Simulation summary

gaseous VMe⁺ (quartet, cation of: methylvanadium) was studied in ωB97X-D3(BJ) (remark: a structure keeps a stray imaginary mode), where its zero-point energy equals 0.889 eV and its highest harmonic wavenumber equals 3119 cm-1.
Within r2SCAN+rVV10, La-doped polar orthorhombic Hf0.75Zr0.25O2 (Pca2₁) with La on 12.5% of cation sites and charge-compensating vacancies on 3.12% of O sites (at zero stress, single quasirandom Hf21Zr7La4O62 supercell without domain walls, tensor axes: 1 long axis, 3 along P (P = 0 in fluorite)) (remark: not checked against measurements) is found to have a piezoelectric constant e31 of -1.24 C/m², a piezoelectric constant e32 of -1.34 C/m², a piezoelectric constant e15 of 0.06 C/m² and a piezoelectric constant e24 of 0.49 C/m².
Within PBEsol (partly with r2SCAN force constants) + T-matrix and Boltzmann transport, Sb at the Si position in 4H-CSi (4H structure, h site of the Si sublattice, defect charge +1, scattering by free carriers omitted, mean over directions) (remark: the same calculation in r2SCAN missed its lab check on dopants that give free carriers; the defect's scattering is probably a little low; rough, as it's largely extrapolated to long waves; from a small supercell, whose images affect the defect strongly) is found to have a lattice thermal conductivity at 300 K (1e21 defects/cm³) of 55.1 W/(m K).
SiI2OCH3 adsorbed on Si-terminated TaSi2(10-12) was studied in rev-vdW-DF2, where its shortest bond from adsorbate O to surface Si equals 1.88 Å, its shortest bond from adsorbate Si to surface Ta equals 2.54 Å, its shortest bond from adsorbate Si to surface Si equals 2.79 Å, its shortest bond from adsorbate I to surface Ta equals 3.18 Å, its C-H bond length within the adsorbate equals 1.10 Å and its C-O bond length within the adsorbate equals 1.46 Å.
Within PW6B95-D3(BJ)//ωB97X-D3(BJ), the gas-phase abstraction pathway from SiH3N(CH3)2 + OH to SiH2N(CH3)2 + H2O is found to have a reaction enthalpy at 298 K of -122.2 kJ/mol.
Within r2SCAN+rVV10, the etch step (*N)2SiF2 + COF2(g) → (*N)SiF3 + *N(COF) (COF2 breaking the Si-N back bond; once the site has reacted with 1 HF; the site also has a dative bond to *NH2) on β-Si3N4(0001) with 6.0 NH2 and 6.0 NH per nm² (1.50 nm² cell) (remark: so low a frequency is only rough) is found to have a lower bound on the transition state's imaginary frequency of 149 cm-1.
Within PBEsol on rescaled r2SCAN geometries (VASP), S_C at the (111) intrinsic stacking fault in C (space group Fd-3m) (q = 0) (remark: not checked against measurements; a lower structure may be missing) is found to have a segregation energy (on the site nearest the fault plane, negative if bound) of -0.473 eV.
Within CCSD(T)//PBE0-D3(BJ), the gas-phase reaction P(SiMe3)3 → P(SiMe3)2 + SiMe3 is found to have a bond dissociation enthalpy at 298 K of 332.3 kJ/mol.